Calculated properties

When Au4S (P-1, #2) is calculated with r2SCAN+rVV10, the net magnetization is 0.00 Bohr magnetons per atom.
We ran r2SCAN meta-GGA on Gd2MoO5 (P21/c, #14) and found that its net magnetization is 0.00 Bohr magnetons per atom.